Calculated properties

CsAlSe3 [Cc], +1.6% biaxial strain in the (001) plane by B3LYP -> theoretical minimum direct band gap 3.182 eV